First-principles data

We ran DD-RSH-CAM on a Ce-on-Si substitution in zircon (ZrSiO$_4$) (remark: a charge may not be stable; a further charge may be stable; not checked against measurements) and found that its lowest value of q among the stable charge states is -3 e. We ran DD-RSH-CAM on a Rh-on-Zn substitution in zinc-blende ZnS in F$\bar{4}$3m, cubic and found that its lowest value of q among the stable charge states is -1 e. We ran r2SCAN+rVV10 with HSE06 band edges on interstitial Cr in Ge4SeS3 in P-1 (an ordered alloy) (remark: a lower state may be missing; a further charge may be stable) and found that its lowest value of q among the stable charge states is -1 e. When Pt on B's site in BN in F-43m is calculated with HSE06 (remark: a charge may not be stable), the lowest value of q among the stable charge states is -3 e. We ran DD-RSH-CAM on an interstitial Pd atom in InAl$_7$N$_8$ in Cm, monoclinic (an ordered alloy) (remark: a lower state may be missing; a further charge may be stable; this method missed its lab check) and found that its lowest value of q among the stable charge states is 0.00 e. When a N-on-S substitution in Zn$_4$SeS$_3$ in P$\bar{4}$3m, cubic (an ordered alloy) is calculated with DD-RSH-CAM (remark: this method missed its lab check), the lowest value of q among the stable charge states is -1 e. When a Ta-on-Mg substitution in MgZnSe$_2$ in P$\bar{4}$m2, tetragonal (an ordered alloy) is calculated with r2SCAN+rVV10 with HSE06 band edges (remark: a charge may not be stable), the lowest value of q among the stable charge states is -1 e. When a Nb-on-Mg substitution in MgZn$_7$Se$_8$ in F$\bar{4}$3m, cubic (an ordered alloy) is calculated with DD-RSH-CAM, the lowest value of q among the stable charge states is 0.00 e. When interstitial Cr in Al4Sb3As in P-43m (an ordered alloy) is calculated with r2SCAN+rVV10 with HSE06 band edges (remark: a lower state may be missing; a further charge may be stable), the lowest value of q among the stable charge states is 0.00 e. When an interstitial Ru atom in rhombohedral perovskite LaAlO$_3$ is calculated with DD-RSH-CAM (remark: a lower state may be missing; a further charge may be stable; this method missed its lab check), the lowest value of q among the stable charge states is 0.00 e. We ran r2SCAN+rVV10 with HSE06 band edges on H on Te's site in BiSbTe3 in P2/m (an ordered alloy, on the 2n site with 1 Sb + 2 Bi neighbours at a mean 3.04 Å) (remark: a charge may not be stable; a further charge may be stable; this method missed its lab check) and found that its lowest value of q among the stable charge states is -1 e. We ran DD-RSH-CAM on an interstitial Ti atom in CdTe (remark: a lower state may be missing; a further charge may be stable; this method missed its lab check) and found that its lowest value of q among the stable charge states is 0.00 e. When an As-on-O substitution in ordered inverse spinel Zn$_2$SnO$_4$ in P4$_1$22, tetragonal (on the 8d site with 3 Zn + 1 Sn neighbours at a mean 2.04 Å) is calculated with DD-RSH-CAM (remark: a lower state may be missing; a further charge may be stable; this method missed its lab check), the lowest value of q among the stable charge states is -1 e. We ran HSE06 on a Ta-on-Si substitution in zircon-type HfSiO$_4$ (remark: a charge may not be stable; a further charge may be stable; the carriers may be the host's own; this method missed its lab check) and found that its lowest value of q among the stable charge states is -5 e. We ran DD-RSH-CAM on a Si-on-Te substitution in Bi$_3$SbTe$_6$ in R$\bar{3}$m, rhombohedral (an ordered alloy, on the 6c site with 3 Bi neighbours at a mean 3.07 Å) (remark: this method missed its lab check) and found that its lowest value of q among the stable charge states is -2 e. We ran HSE06 on interstitial Ti in GaAlSb2 in P-4m2 (an ordered alloy) (remark: a lower state may be missing; a further charge may be stable; this method missed its lab check) and found that its lowest value of q among the stable charge states is 0.00 e. We ran HSE06 on an interstitial Pd atom in hexagonal La$_2$O$_3$ (remark: a further charge may be stable; a lower state may be missing; this method missed its lab check) and found that its lowest value of q among the stable charge states is -2 e.